First-principles data

Within PBEsol ΔSCF on r2SCAN+rVV10 geometries, a surface Al atom (bonded to 6 Ru and 4 Al, and to Cl of the adsorbate; 0.1 Å below the adsorbate-free surface's top heavy atom; one of 2 alike) beside reacted InCl3 (split into ClIn (on Ru) and 2 × Cl (on Al and Ru)) on bare RuAl (110) substrate (surface coverage 1.00 nm⁻²) (remark: its lab check passed, but had no case like this; its calibration, in a metal, may not carry over; other products may be lower) is found to have an Al 2p3/2 binding energy (referenced to the Fermi level, calibrated to one measured line) of 72.31 eV.

Within harmonic transition-state theory on optB88-vdW//rev-vdW-DF2, the fragmentation of surface-bound CHOH into surface-bound CH and OH on the (001) face of beta-Mo₂N terminated by molybdenum and nitrogen (remark: the same calculation in rev-vdW-DF2 missed its lab check on barriers; the program warned about an electronic state; the saddle has no imaginary mode on a rigid slab) is found to have a base-10 logarithm of the forward reaction rate constant in s⁻¹ at 200 °C of 10.7, a base-10 logarithm of the forward reaction rate constant in s⁻¹ at 300 °C of 11.1 and a base-10 logarithm of the forward reaction rate constant in s⁻¹ at 400 °C of 11.4.

Cp/IrAl(110) (Al/Ir-terminated) (periodic surface cell of 1.02 square nanometres) was studied in rev-vdW-DF2, where its electron work function at a surface coverage of 1.0 nm⁻² equals 4.51 eV, its average QTAIM (Bader) charge per adsorbate at 1.0 nm⁻² equals -0.38 e, its electron work function at a surface coverage of 2.0 nm⁻² equals 4.03 eV, its average QTAIM (Bader) charge per adsorbate at 2.0 nm⁻² equals -0.83 e, its electron work function at a surface coverage of 3.9 nm⁻² equals 3.96 eV and its average QTAIM (Bader) charge per adsorbate at 3.9 nm⁻² equals -0.46 e.

H at an interstitial site in amorphous In-Ga-Zn oxide (In:Ga:Zn = 3:2:1 at. ratio) (mean across samples) was studied in DD-PBE0 (remark: a learned potential made the glass; not checked against measurements; some of its traps are shallow in r2SCAN, and may ionise in a larger cell), where its defect level +1/-1 below EC (positive = below the CBM), with each charge state at its minimum-energy site equals -0.25 eV.

Mo substituting for Si at the (211) twin boundary in C11b MoSi2 (one antisite atom per 0.85 nm²) was studied in r2SCAN (remark: not checked against measurements), where its embrittling potency per antisite atom in the Rice-Wang model, in the sign convention negative = embrittler and positive = cohesion enhancer, antisite atom not moved from its as-cleaved site equals 0.80 eV, its change in the work of separation per area (antisite atom left where the cleavage finds it) equals 0.15 J/m² and its free-surface segregation energy from a substitutional site in bulk MoSi2 (negative if bound) (antisite atom left where the cleavage finds it) equals -2.34 eV.

Within LAK on r2SCAN geometries, an O atom (bonded to 1 In, 2 Ga and 1 Zn at 1.99 to 2.25 Å) in a-In–Ga–Zn–O with cation ratio In:Ga:Zn = 3:1:2 (pristine, quenched model 7) (remark: such values missed their lab check; a learned potential made the glass; the sign means little, as η is near 1) is found to have a ¹⁷O NMR quadrupolar coupling parameter C_Q of -3.02 MHz.

the F-43m InP host with tellurium incorporated at 1.56% of the phosphorus lattice positions (3.1×10²⁰ cm⁻³) (regular array of uncharged dopant atoms, r2SCAN+rVV10-optimized cell of the undoped host, spin-orbit effects omitted) was studied in TASK on r2SCAN geometries (remark: the same calculation in HSE06 missed its lab check), where its computed Eg(charged) − Eg(neutral) for the undoped host with as many extra electrons in jellium equals -0.012 eV.

Within ωB97M-V//ωB97X-D3(BJ), gaseous Zr(NEtMe) (name: (ethylmethylamido)zirconium) is found to have a proportion of Zr 4d character in the extra electron's orbital in the optimised anion structure of 91 %, a fraction of the relaxed anion's excess-electron orbital outside the occupied free-atom shells of 6 % and an rms radius of the added electron's orbital at the anion equilibrium geometry of 1.7 angstrom.

decomposition of adsorbed SiCl(CH₃)₂ to adsorbed SiClCH₃ and adsorbed CH₃ on the Ru(0001) surface was studied in optB88-vdW//rev-vdW-DF2 (remark: the same calculation in rev-vdW-DF2 missed its lab check), where its intrinsic activation energy of the surface step, from the adsorbed reactant equals 0.38 eV.

the isolated neutral Li–In diatomic system (lowest state identified, spin-unrestricted SCF) was studied in scalar-relativistic r2SCAN, where its S² expectation value at an internuclear distance of 0.8 Å equals 2.01, its S² expectation value at an internuclear distance of 0.9 Å equals 2.02, its S² expectation value at an internuclear distance of 1 Å equals 2.02, its S² expectation value at an internuclear distance of 1.1 Å equals 2.02, its S² expectation value at an internuclear distance of 1.2 Å equals 2.02 and its S² expectation value at an internuclear distance of 1.3 Å equals 2.02.

the reaction CH2NH* → CHNH* + H* on Ni/Si-terminated NiSi(111) was studied in optB88-vdW//rev-vdW-DF2 (remark: not checked against measurements), where its reaction energy relative to isolated adsorbed species, without coadsorbate interactions equals 0.11 eV.

the gas-phase dissociative electron attachment e⁻ + Mg(OEt)2 → Mg(OEt) + OEt⁻ was studied in B2GP-PLYP-D3(BJ)//ωB97X-D3(BJ) (remark: not checked against measurements), where its thermochemical threshold Eth(0 K) equals 2.41 eV.